Calculated properties

With B3LYP-D4/C-PCM with no outer waters, we obtain for the aqueous [Y(C₂H₄NO₂)(OH)(H₂O)₅]⁺ ion (dodecahedral, singlet, ligand bound by 1 amine N and 1 carboxyl O; ligand, in any protonation state: glycinate) a highest harmonic wavenumber of 3847 cm-1.
Calculations on Bi substituting for Hf (Bi_Hf) in HZO [P2₁] (ordered phase of the alloy) with r2SCAN with HSE06 band edges (remark: such peaks were too low in GaN; this method missed its lab check on levels) yield an emission peak if radiative (electron capture at charge +1) of 2.76 eV.
Calculations on an ordered monolayer of the alcohol C10H5F17O (R-OH → RO* + ½ H2, R = 1H,1H,2H,2H-perfluorodecyl) on (110) face of bare tungsten with rev-vdW-DF2 (remark: not checked against measurements; a small difference, which magnifies errors) yield a reaction energy per added molecule (on going from 2.36 to 2.83 per nm², negative if favourable) of -2.3 eV and a reaction energy per added molecule (on going from 2.83 to 3.54 per nm², negative if favourable) of -1.8 eV.
Calculations on the gas-phase ion-pair formation e⁻ + TaFCl4 → TaFCl3⁺ + Cl⁻ + e⁻ with CCSD(T)//ωB97X-D3(BJ) (remark: not checked against measurements) yield a thermochemical threshold energy at 0 K of 7.52 eV.
Calculations on XeF₂ on GaN(0001), top Ga atoms three-quarters OH-terminated and one-quarter H₂O-terminated (molecular adsorption, coverage 0.95 nm⁻²) with r2SCAN+rVV10 (remark: the slab has an unscreened polarization field; the surface is metastable, as it has a lower form; at best metastable, as a reacted form is lower in r2SCAN+rVV10) yield a deformation energy of the surface of 0.22 eV, a deformation energy of the adsorbate of 0.01 eV, an interaction energy of the deformed adsorbate and surface of -0.68 eV, a nonlocal dispersion term of the adsorption energy of -0.22 eV, a zero-point energy change on adsorption of 0.02 eV and a highest harmonic wavenumber of the adsorbate of 511 cm-1.
Calculations on the band of the antisymmetric Mo-C stretch of C bonded to three Mo, O and W (the highest in wavenumber of 3 such; one mode per cell) at the reacting site after the step W(CO)6 → W(CO)5* + CO* on clean (110) surface of molybdenum (1.1 nm² per periodic cell) with r2SCAN+rVV10 (remark: the product may have lower forms) yield a mean length of the stretching bonds of 2.162 Å, a Cartesian force constant between the bond's two atoms (along the bond) of 5.5 eV/Å² and a share of the named motion in the band of 39 %.
Calculations on Ce substituting for Zr (Ce_Zr) in zirconium silicate [I4₁/amd] with HSE (remark: not checked against measurements) yield a zero phonon line (hole capture at charge -1) of 3.62 eV, a relaxation energy (hole capture at charge -1) of 0.98 eV, a mean phonon energy (hole capture at charge -1) of 88 meV, a lower bound on the Huang Rhys factor (hole capture at charge -1) of 11.1, a classical barrier to nonradiative capture (hole capture at charge -1) of 1.79 eV and an emission peak if radiative (hole capture at charge -1) of 2.64 eV.
With HSE06 ΔSCF on r2SCAN geometries, we obtain for an O atom (neighbours Zn at 1.95 Å (which has 4 O), In at 2.10 Å (5 O), In at 2.20 Å (5 O), In at 2.37 Å (6 O); 1.8 Å from the defect) at an O vacancy (charge +2; the missing O was bonded to 2 In and 2 Zn; nearest metals Zn at 1.8 Å, Zn at 2.0 Å, In at 2.4 Å, In at 2.4 Å and Ga at 3.1 Å) in a-In–Ga–Zn–O with cation ratio In:Ga:Zn = 5:1:3 (remark: not checked against measurements; a learned potential made the glass; includes a lasting rearrangement of the glass; without the cell's charged background, about 0.2 eV higher per unit of positive charge) a core-level O 1s binding-energy shift (relative to its element's mean in the defect-free film) of 0.19 eV.
With BEEF-vdW on rev-vdW-DF2 geometries, we obtain for an ordered monolayer of the phosphonic acid C6H2F5O3P (R-PO(OH)2 → RPO3H* + ½ H2, R = pentafluorophenyl) on bare (110)-oriented RuAl surface (2-molecule cell, 3.19 molecules/nm²) (remark: this kind of calculation missed its lab check; r2SCAN+rVV10's magnetism here may be an artefact; such changes were mostly too negative) a change in work function on coating of -0.19 eV.
Calculations on a single Ni adatom at a type-A step edge (square microfacet) of Pt(111) with transition-state theory on r2SCAN+rVV10 with PBEsol's prefactor (remark: this method missed its lab check on barriers; the slab's magnetism may be an artefact) yield a rate per path of descending the step by a hop (25 °C) of 9100 s⁻¹, a rate per path of descending the step by a hop (100 °C) of 470000 s⁻¹, a rate per path of descending the step by a hop (250 °C) of 4.3e+07 s⁻¹ and a rate per path of descending the step by a hop (400 °C) of 5.2e+08 s⁻¹.
Calculations on Al on Ti's site next to Mg on Ti's site in tetragonal SrTiO3 [I4/mcm] (charge -1, atom: Mg with 5 O at 1.97 to 2.02 Å, part of the defect) with PBEsol ΔSCF on r2SCAN geometries (remark: such values missed their lab check, which had only other elements; the frozen core may make Mg's shifts 10 to 20% too large) yield a core-level Mg 2p binding-energy shift (relative to Mg on Ti's site at charge -2) of 0.45 eV.
Calculations on one Cl2 molecule in glassy TiSi₂O₆ (guest stationary in the most stable position of one cell, its centre 3.06 Å from the nearest atom of the empty glass, nearest guest–host pair Cl–O at 2.50 Å) with r2SCAN+rVV10 (remark: a learned potential made the glass; for the intact gas, which may also react with the glass) yield a Bader charge of the molecule of -0.04 e, a bond length in the molecule of 1.984 Å, a largest displacement of an atom of the glass of 0.19 Å and a strain energy of the glass of 0.09 eV.
With r2SCAN on HSE06 geometries, we obtain for vanadium substituting for Si paired with F in an interstitial position in 4H-silicon carbide (4H polytype, charge -2, spin 1, on the hexagonal site of Si, about Cs symmetry, nucleus: C with 3 Si at 1.81 to 1.88 Å and 1 V at 2.08 Å, 2.08 Å from the atom with the most spin, mean of 3 alike) (remark: in a test radical the isotropic part was over 25% off the all-electron value) an isotropic ¹³C hyperfine coupling a of -10.6 MHz and an axial ¹³C hyperfine coupling b (A∥ = a + 2b) of -0.24 MHz.
Calculations on the reaction Si-C + HBr → Si-Br + H-C of one molecule with one Si-C bond in bridged organosilica glass (SiCOH) with 25% CH₂ and 75% O bridges (simulated as Si₃₂C₁₆O₄₈H₃₂) (for one 1.87 Å Si–C bond selected for low transition-state energy, attacked Si coordinated by 2 O and 2 C, leaving C by 2 H and 2 Si, at 109°, 110° and 111° to the breaking bond) with r2SCAN on r2SCAN+rVV10 geometries (remark: the same calculation in r2SCAN+rVV10 missed its lab check on reaction energies; the glass is a bond-switching model) yield a reaction energy (from the free gas and the empty glass, negative if favourable) of 0.32 eV.
With HSE06-D3(BJ) on r2SCAN+rVV10 geometries, we obtain for a bilayer of H-WSeTe (Se-W-Te from the bottom) on H-WSeTe (Te-W-Se from the bottom) in AbA CbC stacking (stacking listed bottom to top, anions in uppercase) (remark: not checked against measurements; sensitive to the layer spacing, which this method didn't relax) an energy relative to AbA BaB stacking of 14.09 meV per unit cell.
With harmonic transition-state theory on rev-vdW-DF2, we obtain for the dissociation of adsorbed CH₃CH₂NH₂ into adsorbed CH₂CH₂NH₂ and H on the Co/Si-terminated CoSi₂(110) surface (remark: this method missed its lab check on barriers) a log10 of the forward rate constant in s⁻¹ (200 °C) of 3.1, a log10 of the forward rate constant in s⁻¹ (300 °C) of 4.6, a log10 of the forward rate constant in s⁻¹ (400 °C) of 5.7, a log10 of the backward rate constant in s⁻¹ (300 °C, per site at unit coverages) of 4.8 and a log10 of the reaction probability per collision from the gas (300 °C) of -2.2.